DFT results

VMoSSe3 (P3m1, No. 156), fixed TaMoSSe3 cell by TASK => maximum local spin moment 1.378 μ_B
Rh2Ni2Mg3In (Fmmm, No. 69), (100) biaxial strain, ε = +3% by PET-MAD-S 1.6 (machine-learned potential) => strain energy 13.33 meV atom⁻¹, ⟨σ_∥⟩ (tension positive) 4.730 GPa
MgTi2O5 (Cmcm, No. 63), fixed MgCr2O5 cell by PBEsol => lowest optical-branch frequency at the BZ center (negative for an imaginary mode) -152.1 cm⁻¹
MoIr (P4/mmm, No. 123) by HSE12s => theoretical bandgap energy 0.00 eV [observed: MoIr (Pmma): band gap = 0 eV (a metal, no gap)]
PtRh (R-3m, No. 166) by PBEsol => bulk elastic modulus 293 GPa
Ga2Sc2AlN5 (R3m, No. 160) by TASK => theoretical min. direct gap 2.250 eV
HfNi2Si3 (P-4m2) by r2SCAN => density ρ 7.156 g/cm3, average nearest-neighbor distance ⟨d_NN⟩ 2.408 Å, unit-cell edge length a 3.936 Å, unit-cell edge length c 5.693 Å, average Hf-site bond length (4 nearest neighbors) 2.498 Å
rock-salt HfC (Fm-3m, No. 225), uniaxial strain ε = +1% along [110] by r2SCAN => atomic volume 12.6 Å³ per atom
CsRbV2P4 (F-43m, No. 216) by r2SCAN => lowest optical-branch frequency at the BZ center (negative for an imaginary mode) 15.79 cm⁻¹
CsRbLi2Zn2O4 (C222, No. 21), uniaxial strain ε = -1% along [001] by r2SCAN => total (electronic + ionic) dielectric constant 12.6
beta-Ge3N4 (P63/m, No. 176), shear strain of +3.6% between the [1-100] and [11-20] directions by PBEsol => strain energy 3.532 meV atom⁻¹, shear stress σ_s 2.548 GPa
ZrCuSn (P63mc, No. 186), +1.5% biaxial strain in (0001), no Poisson relaxation by HSE06 (remark: without LO-TO splitting) => top zone-centre optical mode 199 cm⁻¹
PtAl4Si (R-3m, No. 166) by revTPSS (remark: doubtful: it includes the strain energy of another functional's geometry) => enthalpy of formation -0.38 eV per atom
LiBa2AgAs2 (P-6m2, No. 187), fixed LiBa2AgP2 cell by LDA => theoretical bandgap energy 0.20 eV
Cs2Cd2SSe2 (C2/m, No. 12), (100) biaxial strain, ε = +2% by evGW@r²SCAN => theoretical bandgap energy 2.98 eV
Mn6AlGaN2 (Fm-3m) by rMS-RPBEl => DOS within ~0.2 eV of E_F 0.585 states/eV per atom, spin polarization near the Fermi level -50.86 %, maximum local spin moment 3.077 μ_B